Calculated properties

We ran r²SCAN on disodium peroxide (space group #166) and found that its formation energy per atom is -0.8 eV per atom. Measurements on Na2O2 (hexagonal, P-62m) find a formation enthalpy of -513.2 kJ/mol (298 K).

When B7Ba3HO24Si5 (space group #1) is calculated with r²SCAN, the formation energy per atom is -2.8 eV per atom.

When B6Ni13Pt8Si2 (space group #225) is calculated with r²SCAN, the formation energy per atom is -0.3 eV per atom.

We ran r²SCAN on SrMgCdP2 (space group P21/m) and found that its formation energy per atom is -1.0 eV per atom.

We ran r²SCAN on scandium selenide (Sc2Se) (space group #129) and found that its formation energy per atom is -1.2 eV per atom.

We ran r²SCAN+U on Na3Li3Cr2F12 (space group Ia-3d) and found that its formation energy per atom is -3.1 eV per atom.

When Bi3AsSe3 (space group P21/m) is calculated with r²SCAN+rVV10, the formation energy per atom is -0.3 eV per atom.

We ran r²SCAN+rVV10 on barium titanium selenide (space group #62) and found that its formation energy per atom is -1.7 eV per atom.

We ran r²SCAN+rVV10 on nickel telluride (NiTe3) (space group #164) and found that its formation energy per atom is -0.1 eV per atom.

When H2MgO4Pt (space group #14) is calculated with r²SCAN, the formation energy per atom is -1.4 eV per atom.

When niobium cobalt aluminum antimonide (Nb2Co2AlSb) (space group #122) is calculated with r²SCAN, the formation energy per atom is -0.4 eV per atom.

When Tl2ThF6 (space group P-62m) is calculated with r²SCAN+rVV10, the formation energy per atom is -3.4 eV per atom.

When barium titanium tin oxide (BaTi8Sn7O24) (space group #146) is calculated with r²SCAN, the formation energy per atom is -2.6 eV per atom.

We ran GGA-PBEsol on Hf4Ta2TlB8Bi (space group Imm2) and found that its formation energy per atom is -0.8 eV per atom.

When Ac11RaSb4Te8 (space group #164) is calculated with r²SCAN+rVV10, the formation energy per atom is -1.7 eV per atom.

We ran r²SCAN+U on calcite-type vanadium(III) borate and found that its formation energy per atom is -2.6 eV per atom.

When Ti13C12Bi (space group P3m1) is calculated with r²SCAN, the formation energy per atom is -0.9 eV per atom.

We ran r²SCAN on ThVN2 (space group Pnma) and found that its formation energy per atom is -1.5 eV per atom.

When Bi2S12Si3Sr3 (space group #230) is calculated with r²SCAN+rVV10, the formation energy per atom is -1.2 eV per atom.

When Co4CsCu3Ge2O12 (space group #150) (no spin) is calculated with r²SCAN+U, the formation energy per atom is -1.4 eV per atom.

When FNi2O11Re3Ru (space group #51) is calculated with r²SCAN, the formation energy per atom is -1.6 eV per atom.

We ran r²SCAN+rVV10 on wurtzite BeO (space group P63mc) and found that its formation energy per atom is -3.0 eV per atom. Experiment gives it a formation enthalpy of -145.4 kcal/mol (α, 298 K).

When Co5ZnGa4 intermetallic (space group #123) is calculated with r²SCAN, the formation energy per atom is -0.1 eV per atom.

When AlCuHgTe4Zn (space group #82) is calculated with r²SCAN+rVV10, the formation energy per atom is -0.4 eV per atom.